rev-vdW-DF2 gives the band of the antisymmetric Si-O stretch of O bonded to two Si (one mode per cell) at the reacting site before the step O-SiMe3* + AlCl3 → O-AlCl2* + SiMe3Cl (earlier: SiMe3(NMe2) binds at O-H and loses NMe2 as HNMe2) on α-cristobalite SiO₂(101) slab bearing 4.9 single silanols (≡Si-OH) per square nanometer of surface (supercell cross-section 1.6 nm²) a ⟨d⟩ of the stretching bonds of 1.640 Å.